| Compound | Space group | Case | experiment | Method | Remark | E_f [eV atom⁻¹] |
|---|---|---|---|---|---|---|
| ThCr2Si2-type BaPd₂As₂ | - | relaxed from I4/mmm | - | PW91 | doubtful: it includes the strain energy of another functional's geometry | -0.7 |
| Hg5MnSe2Te4 | Cm | - | - | revTPSS | doubtful: it includes the strain energy of another functional's geometry | -0.1 |
| RuNi₄Si₁₀ | Immm, no. 71 | - | - | DFT (PBEsol) | doubtful: it includes the strain energy of another functional's geometry | -0.5 |
| AuBiF₄ | Cmmm, no. 65 | - | - | revTPSS | doubtful: it includes the strain energy of another functional's geometry | -1.5 |
| HgSiSb₂ | P4/mmm, no. 123 | - | - | MACE-MPA-0 (machine-learned potential) | - | 0.3 |
| VNb2GeSi5 | I4mm | - | - | PET-OMat-S (machine-learned potential) | - | -0.4 |
| calcite-type AlBO₃ | - | - | - | DFT (r2SCAN) | - | -3.0 |
| Pb₂SSe | R-3m, no. 166 | - | - | DFT (PBEsol) | - | -0.5 |
| Hf2Ni2GeSi3 | Pm | - | - | WC | doubtful: it includes the strain energy of another functional's geometry | -0.4 |
| Zr₄AlIn | P-6m2, no. 187 | - | - | DFT (PBEsol) | - | -0.3 |
| layered perovskite Li₂SrTa₂O₇ | I4/mmm, no. 139 | - | - | DFT (r2SCAN) | doubtful: it includes the strain energy of another functional's geometry | -3.1 |
| SrPbZr2O6 | P4/mmm | - | - | SCAN | - | -3.2 |
| GeBiSbSe₄ | I-4m2, no. 119 | - | - | vdW-DF-cx | - | -0.2 |
| K₄PbTe₃ | I4/mcm, no. 140 | - | - | DFT (PBEsol) | - | -0.8 |
| KN₃ | P4/mmm, no. 123 | - | KN3 (I4/mcm): formation enthalpy -0.33 kcal/mol | PET-OMAD-S (machine-learned potential) | - | -0.2 |
| GaAl₃As₃Sb | Ima2, no. 46 | - | - | PBE+D3(BJ) | - | -0.3 |